Calculated properties

La2Co3NiSi4 [P-4m2] by DFT (r2SCAN) => mean La Bader volume 20.0 Å³, mean Co Bader volume 14.1 Å³, mean Ni Bader volume 14.2 Å³, mean Si Bader volume 16.6 Å³